compound; space group; system; functional; remark; result
tetragonal Ti4Al; #87; -; HISS; -; N(E) within ~0.2 eV of EF 0.854 states/eV per atom
monoclinic Zn2HgAsI3; #6; +2.4% biaxial strain parallel to (010); DFT (r2SCAN); without LO-TO splitting; ω_max(Γ) 251 cm^-1